First-principles data

1. scission of surface-bound Al(CH3)F2 into surface-bound AlF2 and CH3 on Mo(110): harmonic transition-state theory on RPBE//rev-vdW-DF2 (remark: no saddle, as the path falls straight to the products) lg(k_fwd/s⁻¹) at 200 °C 9.2, lg(k_fwd/s⁻¹) at 300 °C 9.6, lg(k_fwd/s⁻¹) at 400 °C 9.9, log10 of the reverse rate constant in s⁻¹ at 300 °C, per site at unit coverages 8.6, log10 of the reaction probability per incident gas molecule at 300 °C 0.0
2. HI(a) → H(a) + I(a) dissociation step on the Ru(0001) facet: harmonic transition-state theory on r²SCAN+rVV10//rev-vdW-DF2 (remark: the same calculation in rev-vdW-DF2 missed its lab check on barriers; the path may rise further; only an estimate, as no saddle converged) lg(k_fwd/s⁻¹) at 200 °C 12.5, lg(k_fwd/s⁻¹) at 300 °C 12.5, lg(k_fwd/s⁻¹) at 400 °C 12.5, log10 of the reverse rate constant in s⁻¹ at 300 °C, per site at unit coverages -9.5, log10 of the reaction probability per incident gas molecule at 300 °C 0.0